With r²SCAN+U, we obtain for interstitial H in Fe11O12 (P-1) a binding energy of a single interstitial H atom of 0.12 eV, a volume occupied by a single inserted H atom of 5.5 Å^3 and a M_tot(host cell + one H atom) − M_tot(host cell) of 1 μ_B.

Calculations on H(i) in LaMg4Ge2 (lanthanum magnesium germanide) (P42/mnm) with r2SCAN (remark: in a cell of 28 atoms) yield a binding energy of a single interstitial H atom of 0.34 eV and a volume occupied by a single inserted H atom of 2.3 Å^3.